## AgAuFePd (P4mm, #99)
r²SCAN results
permittivity at 633 nm (ε1): -7.8
permittivity at 633 nm (ε2): 18

## FeZn3 (P6_3/mmc, #194)
r²SCAN results
permittivity at 633 nm (ε1): 0.45
permittivity at 633 nm (ε2): 23

## AuGaIrLa2 (P2_1/m, #11)
r²SCAN results
permittivity at 633 nm (ε1): 0.59
permittivity at 633 nm (ε2): 18

## Ir2Sn4Y3 (C2/m, #12)
r²SCAN results
permittivity at 633 nm (ε1): 5.8
permittivity at 633 nm (ε2): 19

## Ag2BiGa2 (I4/mmm, #139)
r²SCAN results
permittivity at 633 nm (ε1): -22
permittivity at 633 nm (ε2): 26

## MnAgZn (P4/nmm)
r²SCAN results
permittivity at 633 nm (ε1): -8.1
permittivity at 633 nm (ε2): 13

## RbI2Br4 (Fddd)
r2SCAN+rVV10 results
permittivity at 633 nm (ε1): 4.6
permittivity at 633 nm (ε2): 2.7

## La2Sc2As2O (I4/mmm)
r²SCAN results
permittivity at 633 nm (ε1): -1.7
permittivity at 633 nm (ε2): 6.6